When trigonal InGa5As5Sb (P3m1, no. 156) (-2.4% isotropic strain within the (0001) plane) is calculated with r2SCAN, the strain normal to the (0001) plane is 0.964 %.
When Cr2F5 (C2/c) (spins alternating (110) planes) is calculated with HSE03, the magnetic moment is 0.0 μB/atom.
We ran WC on orthorhombic CaBi2 intermetallic (Cmcm, no. 63) (remark: doubtful) and found that its density of states within about 0.2 eV of the Fermi level is 0.401 states/eV per atom.
When a nanosheet of AuBr (gold bromide) (isotropic in-plane strain of +2%) is calculated with r2SCAN, the energy relative to the unstrained cell is 1.791 meV/atom and the mean in-plane stress, positive in tension is 0.329 N/m.
We ran PBE+rVV10L on rhombohedral ordered W0.5Mo0.5 (R-3m, no. 166) (remark: doubtful: it includes the strain energy of another functional's geometry) and found that its formation energy is 0.4 eV/atom.
When orthorhombic ordered Ta1.5Nb0.5O5 (Pmm2, no. 25) (+1.5% isotropic strain within the (001) plane) is calculated with GLLB-SC, the theoretical band gap is 3.8 eV.
When LiHgB2C2 (P-3m1) (at 6 GPa) is calculated with PBE+D3(BJ), the lattice constant a is 2.734 Å, the lattice constant c is 8.913 Å, the density is 7.284 g/cm³, the mean distance to the nearest neighbour is 1.888 Å, the shortest distance from Hg to its first shell of neighbours is 2.734 Å and the longest distance from Hg to its first shell of neighbours is 2.734 Å.
We ran SevenNet-0 (machine-learned potential) on NaV4BiO8 (R3m) (remark: doubtful: it relaxed to a cell whose proportions differ from the given one's by over 8%; without LO-TO splitting) and found that its highest zone-center phonon is 611 cm-1.
When monoclinic TaWS2Se2 (C2/m, no. 12) is calculated with PBE+D3(BJ), the density is 8.453 g/cm³, the mean distance to the nearest neighbour is 2.479 Å, the lattice constant a is 13.37 Å, the lattice constant b is 3.318 Å, the lattice constant c is 5.717 Å and the β of the conventional cell is 114.6 °.
When orthorhombic TaCrN2 (tantalum chromium nitride) (Imm2, no. 44) is calculated with PBE, the volume is 10 Å³/atom.
We ran PET-MAD-S 1.6 (machine-learned potential) on SnSi6C3 (Cm) and found that its volume is 14 Å³/atom.
When orthorhombic ZnSiN2 (Pna21) (+1% biaxial strain in the (001) plane, other dimensions held) is calculated with PBEsol+D3, the hole mass (harmonic mean over directions) is 1.143 m_e, the energy relative to the unstrained cell is 3.272 meV/atom and the mean in-plane stress, positive in tension is 4.938 GPa.
We ran PBE+D3(BJ)+SOC on CdI2-type MgI2 (+3.38% shear, axes [1-100] and [11-20]) and found that its theoretical smallest direct gap is 3.562 eV.
We ran vdW-DF-cx on FeNbTe3 (P21/m) (no spin) (remark: doubtful: it includes the strain energy of another functional's geometry) and found that its energy relative to the ferromagnetic start is 216.5 meV per Fe atom.
When NaLiY2S4 (Cm) is calculated with r2SCAN, the volume is 21 Å³/atom.
We ran PBE on a sheet of NiF2 (remark: doubtful) and found that its electron affinity is 5.6 eV.